The reaction Si-N + H2O → Si-OH + H-N of one molecule with one Si-N bond in non-crystalline Si2N2O (for one representative 1.75 Å Si–N bond, attacked Si coordinated by 4 N, leaving N by 3 Si, at 109° and 121° to the breaking bond) was studied in r²SCAN on r²SCAN+rVV10 geometries (remark: the same calculation in r2SCAN+rVV10 missed its lab check on reaction energies; a learned potential made the glass; the attacked bond doesn't fully break), where its overall reaction energy from the free gas molecule and guest-free glass to the product (negative if downhill) equals 1.35 eV.